First-principles data

compound & space group & case & method & remark & result \\
\hline
amorphous In-Ga-Zn-O (In:Ga:Zn = 2:1:2) & - & O atom (bonded to 1 In, 2 Ga and 1 Zn; 2.80 Å from the defect) at an O vacancy holding one H (charge +1; as H on metal; the missing O was bonded to 2 Ga and 1 Zn; nearest metals Ga at 1.8 Å, Zn at 2.1 Å, Ga at 2.3 Å, Zn at 2.9 Å and In at 3.2 Å) & LAK on r²SCAN geometries & such values missed their lab check; a learned potential made the glass & ¹⁷O quadrupolar coupling constant C_Q 2.78 MHz \\
outward N diffusion at IrAl(110) (Al/Ir termination) & - & 2.0 N atoms/nm², from its most stable site 2.15 to 4.3 Å deep to that up to 2.15 Å deep & BEEF-vdW on rescaled rev-vdW-DF2 geometries & not checked against measurements; a whole plane shifted sideways, so it may depend on the slab's size & overall activation barrier Ea (not ZPE-corrected) 0.31 eV \\
a-InGaZnO4 (low density, 5.53 g/cc) & - & random O atom, defect-free & LAK with a full core hole on r²SCAN geometries & such values missed their lab check; a learned potential made the glass & mean O K-edge absorption onset over 32 sites (cross-section threshold 0.25 Mb, 1 eV broadening, calibrated to the measured ZnO peak) 531.90 eV; O K-edge onset (σ = 0.25 Mb, 1 eV broadening, calibrated to expt. ZnO peak, min. of 32 sites) 531.28 eV; O K-edge onset (σ = 0.25 Mb, 1 eV broadening, calibrated to expt. ZnO peak, max. of 32 sites) 532.63 eV; 1σ scatter of the O K-edge XAS onset over 32 sites 0.43 eV; photon energy at which the O K-edge cross-section first reaches 0.25 Mb, averaged over the 4 sites bonded to 2 In and 1 Ga (1 eV broadening, calibrated to the measured ZnO peak) 531.82 eV; arithmetic mean of the oxygen K-edge onsets of the 3 sites with bonds to 2 indium, 1 gallium and 1 zinc atoms (defined at 0.25 Mb, 1 eV spectral broadening, energy axis calibrated with the measured ZnO peak) 532.02 eV \\
monoclinic HfO2 & P21/c & Re on Hf's site, net spin 1 μB at charge -4 and 0 μB at charge -5 & hybrid DFT (HSE06) & an unsure charge correction; the host also self-traps holes; such energies were too low in their lab check & Eem for hole capture at q = -5 (vertical, if radiative) 4.30 eV \\